Computed values

Q: What does LC-ωPBE give for a Si dangling bond bonded to two O atoms and one Si atom near the interface between SiO2 and Si(111) (1.4 Å into the amorphous SiO2 from interface 1, total charge 0, reaction: Si• + HCl → Si-Cl + H) (remark: one path at one site in one model; the released atom ends up bonded, not free; an end point may not be fully relaxed; the path dips below its start; not checked against measurements)?
A: The energy of the initial state relative to the neutral dangling bond alone and HCl in the gas is 0.60 eV.

Q: What does r2SCAN meta-GGA give for a Ga atom (bonded to 4 O; 2.87 Å from the defect) at interstitial H (charge +1; as a hydroxyl; nearest metals In at 2.5 Å, Ga at 2.7 Å, In at 2.7 Å, In at 2.8 Å and Ga at 2.9 Å) in amorphous In-Ga-O with In:Ga = 1:1 (remark: such values missed their lab check; a learned potential made the glass)?
A: The quadrupole coupling C_Q of ⁷¹Ga is 23.1 MHz and the field-gradient asymmetry η is 0.27.